Simulation summary

Within r²SCAN, HfCuGa5 [P4/mmm] is found to have a ρλ along the worst axis of 12.9 ×10⁻¹⁶ Ω m². Within r²SCAN, Y2Cu3Sn6 [I4mm] is found to have a ρλ along the worst axis of 36.0 ×10⁻¹⁶ Ω m². Within r²SCAN, ScHf2B6 [P6/mmm] is found to have a ρλ along the worst axis of 16.4 ×10⁻¹⁶ Ω m². Within r²SCAN, Ca3IrC4 [C2/m] is found to have a ρλ along the worst axis of 117 ×10⁻¹⁶ Ω m².